DFT results

With r²SCAN+rVV10, we obtain for Mg ad-cluster of 5 atoms on Ir(111) (lowest flat-lying form) a d_min(Mg-Mg) in the cluster of 3.00 Å, a distance to the nearest surface Ir atom of 2.54 Å, a Bader net charge on the supported cluster (positive = electron-deficient) of 6.05 e, a Σm_Hirshfeld over the cluster atoms (spin only) of 0.0 Bohr magnetons and an E_adh (vs. isolated cluster at its as-adsorbed geometry, positive if bound) of 12.92 eV.